Computed values

1. ZrPtSi in Pnma, (010) surface, 3.9 Å film: SCAN calculated band gap 0.00 eV